First-principles data

formula; space group; system; experimental value; theory; theoretical band-gap energy [eV]
SiS; Pnma; -; -; DFT-HSE06; 0.00
alpha-aluminium trifluoride; R-3c, no. 167; start: r²SCAN; band gap = 11.0 eV (approximate value); GW (G0W0@r2SCAN); 13.74